Q: What does rev-vdW-DF2 with spin-orbit coupling give for AbC AcB-stacked antiparallel bilayer ZrSe2 (biaxially strained by +4%, stacking written from the bottom layer up, anion sites capitalized) (remark: not checked against measurements)?
A: The atom-averaged electrostatic potential of the upper layer minus that of the lower layer is 38.6 mV.

Q: What does HSE06 on r2SCAN+rVV10 geometries give for AbC AcB-stacked antiparallel bilayer SnSe2 (2 GPa pressure applied perpendicular to the layers, first letter is the lowest site, anion sites in capitals) (remark: not checked against measurements)?
A: The atom-averaged electrostatic potential of the upper layer minus that of the lower layer is 32.2 mV.

Q: What does rev-vdW-DF2 with spin-orbit coupling give for a parallel bilayer of BN in Ab Bc stacking (sites lettered from the bottom, anions in capitals) (remark: not checked against measurements)?
A: The atom-averaged electrostatic potential of the upper layer minus that of the lower layer is 129.5 mV.

Task: estimate the HSE06 on r2SCAN+rVV10 geometries result for monolayer α-In2Se3 (tetrahedral side up) atop monolayer α-In2Se3 (tetrahedral side down) in the AbBcA BaCcB arrangement (0.5 GPa pressure applied perpendicular to the layers, first letter is the lowest site, anion sites in capitals) (remark: not checked against measurements; a layer's own planes slip at some shifts, so it may keep its form only by symmetry).
Answer: atom-averaged electrostatic potential of the upper layer minus that of the lower layer 16.2 mV

Task: estimate the HSE06 on r2SCAN+rVV10 geometries result for AbC AcB-stacked antiparallel bilayer PtSe2 (1 GPa pressure applied perpendicular to the layers, first letter is the lowest site, anion sites in capitals) (remark: not checked against measurements).
Answer: atom-averaged electrostatic potential of the upper layer minus that of the lower layer 95.1 mV

Q: What does HSE06 on r2SCAN+rVV10 geometries give for bilayer InSe (parallel, AbbA BccB stacking) (biaxially strained by -1%, stacking written from the bottom layer up, anion sites capitalized) (remark: not checked against measurements)?
A: The atom-averaged electrostatic potential of the upper layer minus that of the lower layer is -3.3 mV.

Q: What does HSE06 on r2SCAN+rVV10 geometries give for an antiparallel bilayer of HfSe2 in AbC AcB stacking (under a vertical pressure of 1 GPa, sites lettered from the bottom, anions in capitals) (remark: not checked against measurements)?
A: The atom-averaged electrostatic potential of the upper layer minus that of the lower layer is 50.0 mV.